{"formula": "CaMgSe2", "sg": "R-3m, no. 166", "xc": "WC", "mean electron mass [m_e]": 0.42}
{"formula": "Ca2PtO4", "sg": "Cmmm, no. 65", "xc": "r²SCAN", "mean electron mass [m_e]": 1.25}
{"formula": "Ba2Mg2As2O", "sg": "I4/mmm, no. 139", "xc": "r²SCAN", "mean electron mass [m_e]": 0.22}
{"formula": "InGaBAs3", "sg": "Cm, no. 8", "xc": "r2SCAN+rVV10", "mean electron mass [m_e]": 0.26}
{"formula": "Sc2InAlN4", "sg": "C2/m, no. 12", "xc": "r²SCAN", "remark": "doubtful", "mean electron mass [m_e]": 0.63}
{"formula": "cubic perovskite CsHgF3", "sg": "Pm-3m", "case": "-3.6% biaxial strain in the (111) plane", "xc": "GGA-PBEsol", "mean electron mass [m_e]": 0.31}
{"formula": "SnPb4Se4Te", "sg": "R3m, no. 160", "xc": "r2SCAN+rVV10", "mean electron mass [m_e]": 0.13}
{"formula": "SrCaNCl", "sg": "R-3m, no. 166", "xc": "r2SCAN+D4", "mean electron mass [m_e]": 0.56}